Computed values

Q: What does PET-OMAD-S (machine-learned potential) give for YGaGe [#194]?
A: The shear modulus (Hill average) is 25.57 GPa, the Young's modulus (Hill average) is 68.87 GPa, the elastic constant C11 is 111.0 GPa, the elastic constant C12 is 90.73 GPa, the elastic constant C13 is 38.27 GPa and the elastic constant C33 is 123.2 GPa.

Task: estimate the HSE06+D3 result for C18H4F4N4S4 [#2] (at 2 GPa).
Answer: longest distance from H to its first shell of neighbours 1.081 Å and change in volume -11.32 %

Task: estimate the DFT (PBEsol) result for Ga4B3As7 [#146].
Answer: energy of formation -0.08 eV/atom

Task: estimate the DFT (PBEsol) result for V4Cr [#166].
Answer: calculated band gap 0.00 eV